Simulation summary

With r2SCAN+rVV10, we obtain for the band of the twist of NH2 bonded to Hf and Si (mixed with the N-N stretch of NH2 bonded to Hf and N; wag of NH2 bonded to Hf and N; the higher in wavenumber of 2 such; 2 modes per cell) at the reacting site after the step N-HfCl3* + N2H4 → N-HfCl2(NHNH2)* + HCl (earlier: HfCl4 binds at N-H and loses Cl as HCl) on β-Si3N4(0001) with 6.0 NH2 and 6.0 NH per nm² (1.5 nm² cell) (remark: such values missed their lab check in r2SCAN+rVV10; the product may have lower forms) an intensity-weighted harmonic frequency ΣI_iω_i/ΣI_i of 1032 cm⁻¹ and a harmonic band position after H → D exchange of 881 cm⁻¹. With rev-vdW-DF2, we obtain for the band of the antisymmetric N-C stretch of CH3 bonded to N (mixed with the rock of CH3 bonded to N; the 2nd highest in wavenumber of 3 such; one mode per cell) at the reacting site after the step Ti(NMe2)4 → Ti(NMe2)3* + NMe2* on bare Ru(0001) (1.0 nm² cell) (remark: such values missed their lab check in r2SCAN+rVV10; the product may have lower forms) a harmonic wavenumber of 1100 cm⁻¹. With PBEsol, we obtain for the band of the In-Cl stretch of Cl bonded to In (one mode per cell) at the reacting site after the step MoO2Cl2 → MoO2Cl* + Cl* on clean InP(110) (in-plane cell area of 1.5 nm²) (remark: the product may have lower forms) a harmonic wavenumber of 319 cm⁻¹. Calculations on a N–P defect pair (Nᵢ–P_Si) in 4H-CSi (4H polytype, charge +1, C1 symmetry, local vibrational mode: the highest of 4, mainly a stretch of C-N) with HSE06 at r2SCAN's lattice yield a harmonic wavenumber of 1401 cm⁻¹. With PBEsol, we obtain for the band of the O-H stretch of weakly hydrogen-bonded OH bonded to Si (one mode per cell) at the reacting site before the step O-SiMe3* + SiH2Cl2 → O-SiH2Cl* + SiMe3Cl (earlier: SiMe3(NMe2) binds at O-H and loses NMe2 as HNMe2) on α-cristobalite SiO₂(101) slab bearing 4.9 single silanols (≡Si-OH) per square nanometer of surface (in-plane cell area of 1.6 nm²) (remark: such values missed their lab check in r2SCAN+rVV10) a harmonic wavenumber of 3491 cm⁻¹. Calculations on the band of the bend of OH bonded to Ga (the lower in wavenumber of 2 such; one mode per cell) at the reacting site before the step O-ZrCl3* + H2O → O-ZrCl2(OH)* + HCl (earlier: ZrCl4 binds at O-H and loses Cl as HCl) on a-InGaZnO₄ surface at a coverage of 6.9 OH/nm² (in-plane cell area of 1.2 nm²) with r2SCAN+rVV10 (remark: such values missed their lab check in r2SCAN+rVV10; one small patch, and a learned potential made the glass; other bonds also changed, which the equation doesn't show) yield a harmonic wavenumber of 843 cm⁻¹. With PBEsol, we obtain for the band of the symmetric Mo-F stretch of F bonded to Mo (one mode per cell) at the reacting site after the step O-MoF5* + H2O → O-MoF4(OH)* + HF (earlier: MoF6 binds at O-H and loses F as HF) on OH-covered monoclinic HfO₂(1̄11) (2.3 terminal OH nm⁻², 2.3 bridging OH nm⁻²) (in-plane cell area of 1.3 nm²) (remark: such values missed their lab check in r2SCAN+rVV10; other bonds also changed, which the equation doesn't show; the product may have lower forms) a harmonic wavenumber of 666 cm⁻¹. Calculations on a vacancy–N defect pair (V_P–N_P) in zinc blende GaP (F4̄3m) (charge +1, C1 symmetry, local vibrational mode: the 3rd highest of 3) with HSE06 at r2SCAN's lattice yield a harmonic vibrational frequency (64-site supercell, single k-point) of 438 cm⁻¹. Calculations on the band of the rock of CH3 bonded to N (mixed with the wag of CH2 bonded to two Mo and N; 2 modes per cell) at the reacting site after the step NMe2* → MeN=CH2* + H* (earlier: NMe2 is adsorbed alone) on Mo(110) with no preadsorbed species (in-plane cell area of 1.1 nm²) with rev-vdW-DF2 (remark: such values missed their lab check in r2SCAN+rVV10; the product may have lower forms) yield an intensity-weighted harmonic frequency ΣI_iω_i/ΣI_i of 1074 cm⁻¹. Calculations on a H–S defect pair (Hᵢ–S_As) in CuAu-I ordered In₀.₅Ga₀.₅As (P4̄m2) (In and Ga in alternate (001) planes (the real alloy is mostly random), charge 0, Cs symmetry, local vibrational mode: the 2nd highest of 5, a bend or wag of H across its bond to Ga) with PBEsol at r2SCAN's lattice yield a harmonic vibrational frequency (64-site supercell, single k-point) of 731 cm⁻¹. With HSE06 at r2SCAN's lattice, we obtain for a H–vacancy defect pair (Hᵢ–V_B) in c-BN (charge -1, C1 but nearly C3v symmetry, local vibrational mode: the 2nd highest of 2, a bend or wag of H across its bond to N) (remark: may lie within the host's longitudinal optical band) a harmonic wavenumber of 1394 cm⁻¹. Calculations on a F–Al defect pair (Fᵢ–Al_Ge) in diamond-cubic Ge (at the measured lattice, charge -2, C3v symmetry, local vibrational mode: the highest of 2, mainly a stretch of Al-F) with r2SCAN yield a harmonic wavenumber of 515 cm⁻¹ and a harmonic vibrational frequency (64-site supercell, single k-point) of 539 cm⁻¹. Calculations on a gain peak (mostly the antisymmetric C-H stretch of CH3 bonded to Si) in the infrared difference spectrum (after less before, reacting groups only, field normal to the surface, 20 cm-1 line width) of the step O-H* + SiMe3(NMe2) → O-SiMe3* + HNMe2 on OH-terminated Si(111) (one OH per surface Si atom) (in-plane cell area of 1.2 nm²) with r2SCAN+rVV10 (remark: an idealized termination; the product may have lower forms) yield a harmonic wavenumber of 3097 cm⁻¹. With r2SCAN+rVV10, we obtain for the band of the skeletal bend at CH bonded to two C and two Ta (mixed with the symmetric Ta-C stretch of CH bonded to two C and two Ta; the lower in wavenumber of 2 such; 2 modes per cell) at the reacting site after the step RuCp2 → Ru(C5H5)* + C5H5* on Ta(110) with no preadsorbed species (in-plane cell area of 1.2 nm²) (remark: such values missed their lab check in r2SCAN+rVV10; the product may have lower forms) an intensity-weighted harmonic frequency ΣI_iω_i/ΣI_i of 531 cm⁻¹ and a harmonic band position after H → D exchange of 459 cm⁻¹. Calculations on the band of the C-H stretch of CH3 bonded to N (the lower in wavenumber of 2 such; 4 modes per cell) at the reacting site after the step SiMe2(NMe2)2 → SiMe2(NMe2)* + NMe2* on bare α-Al2O3(0001) (1.4 nm² cell) with PBEsol (remark: such values missed their lab check in r2SCAN+rVV10; other bonds also changed, which the equation doesn't show; the product may have lower forms) yield an intensity-weighted harmonic frequency ΣI_iω_i/ΣI_i of 2829 cm⁻¹. With r2SCAN+rVV10, we obtain for a gain peak (mostly the antisymmetric deformation of CH3 bonded to Si) in the infrared difference spectrum (after less before, reacting groups only, field normal to the surface, 20 cm-1 line width) of the step SiHMe3 → SiMe3* + H* on Ir(111) with no preadsorbed species (in-plane cell area of 1.0 nm²) (remark: such values missed their lab check in r2SCAN+rVV10; the product may have lower forms) a harmonic wavenumber of 1431 cm⁻¹. Calculations on a N–Al defect pair (N_O–Al_Zr) in m-O₂Zr (charge +3, at a 3-fold site of O, C1 symmetry, local vibrational mode: the 2nd highest of 2, an asymmetric O-N-O stretch) with HSE06 at r2SCAN's lattice (remark: its lab check passed, but had no case like this) yield a harmonic vibrational frequency (72-site supercell, single k-point) of 1087 cm⁻¹. With RPBE at r2SCAN's lattice, we obtain for a vacancy–B defect pair (V_N–B_Al) in w-AlN (charge +1, Cs symmetry, local vibrational mode: the 2nd highest of 2) (remark: may lie within the host's longitudinal optical band) a harmonic wavenumber of 959 cm⁻¹. With r2SCAN, we obtain for Al on Y's site next to Hf on Y's site in cubic Y2O3 (Ia-3) (charge +1, C1 symmetry, further mode above the host's phonon bands: the only one, largest on an O with 1 Hf and 2 Y as neighbours) (remark: the structure may be metastable in r2SCAN) a harmonic wavenumber of 699 cm⁻¹. Calculations on a H–Ta defect pair (Hᵢ–Ta_W) in 2H-S₂W (2H polytype, at the measured lattice, charge 0, C2v symmetry, local vibrational mode: the 2nd highest of 4) with HSE06 yield a harmonic wavenumber of 1614 cm⁻¹. With rev-vdW-DF2, we obtain for the band of the bend of OH bonded to Hf and La (mixed with the bend of OH bonded to three La; one mode per cell) at the reacting site after the step O-HfCl3* + H2O → O-HfCl2(OH)* + HCl (earlier: HfCl4 binds at O-H and loses Cl as HCl) on hydroxylated h-La₂O₃(0001) (10.0 OH nm⁻²) (in-plane cell area of 1.2 nm²) (remark: such values missed their lab check in r2SCAN+rVV10; one of several forms of this termination; the product may have lower forms; less sure, as it couples to atoms that were held) a harmonic wavenumber of 626 cm⁻¹. Calculations on a vacancy–P defect pair (V_N–P_N) in α-GaN (charge -1, Cs symmetry, local vibrational mode: the 3rd highest of 3, in a phonon gap) with r2SCAN (remark: its lab check passed, but had no case like this) yield a harmonic wavenumber of 436 cm⁻¹. Calculations on a F–P defect pair (Fᵢ–P_Si) in zinc blende Si₀.₅Ge₀.₅ (an ordered alloy, charge 0, Cs symmetry, local vibrational mode: the 3rd highest of 7, in a phonon gap) with r2SCAN (remark: its lab check passed, but had no case like this) yield a harmonic wavenumber of 324 cm⁻¹ and a harmonic vibrational frequency (64-site supercell, single k-point) of 329 cm⁻¹.